Simulation summary

CHGNet 0.3.0 (machine-learned potential) run on hexagonal NiPd (P-6m2), (10-10)-plane biaxial strain: +0.75% finished: strain energy per atom = 1.029 meV atom⁻¹, average in-plane stress (σxx + σyy)/2 (tensile > 0) = 1.649 GPa
MACE-MPA-0 (machine-learned potential) run on orthorhombic SnMg2S4 (Pnma), under uniaxial strain of +1.2% in the [010] direction finished: strain energy per atom = 0.638 meV atom⁻¹, uniaxial stress σ (positive in tension) = 0.764 GPa
SevenNet-l3i5+D3(BJ) (machine-learned potential) run on monoclinic PtTiS4 (P2/m) finished: isotropic shear modulus μ (Hill approximation) = 27.80 GPa, aggregate Young's modulus Y (VRH) = 72.49 GPa, polycrystalline Poisson's ratio ν (Hill average) = 0.304
LDA (VWN) run on rhombohedral graphite (C) (R-3m), started as R-3m (form 2) (remark: doubtful: it includes the strain energy of another functional's geometry) finished: energy relative to the P63/mmc phase = -2.16 meV atom⁻¹
r2SCAN run on Sb2Ge3O9, ultrathin sheet, +1.5% in-plane uniaxial strain perpendicular to the shortest lattice vector finished: electron affinity = 2.03 eV
HSE03 run on hexagonal MnS (P63/mmc) finished: max. atomic spin moment ms = 4.286 μB [observed: MnS (α, Fm-3m): ordered moment 5 μB (for Mn, low temperature, neutron diffraction)]
PBE run on SnTaS4, ultrathin sheet finished: DOS within ~0.2 eV of EF = 0.422 states/eV per atom
SevenNet-0 (machine-learned potential) run on rhombohedral LuRbSe2 (R-3m), [11-20]–[1-100] shear strain: +4.5% (remark: without LO-TO splitting) finished: top zone-centre optical mode = 159 cm^-1
r2SCAN run on hexagonal NiCsCl3 (P63/mmc), under uniaxial strain of +2.4% in the [0001] direction, other dimensions fixed finished: total magnetic moment per atom = 0.40 μ_B/atom
PBEsol run on tetragonal Al2NaKTe4 (I422), under uniaxial strain of -1.5% in the [001] direction finished: strain energy per atom = 1.384 meV atom⁻¹, uniaxial stress σ (positive in tension) = -1.000 GPa
PBEsol run on tetragonal GaIn2As3 (I-4m2), (001)-plane biaxial strain: +3% finished: volume per atom = 27.0 Å3/atom
LDA run on Cd2SSe (P-4m2), P-4m2 order with 67% unlike pairs finished: volume per atom = 25.9 Å3/atom